{"formula": "W2Ca6N6O", "sg": "R-3, no. 148", "case": "3 GPa", "xc": "DFT-r2SCAN", "CBM effective mass [m_0]": 1.75}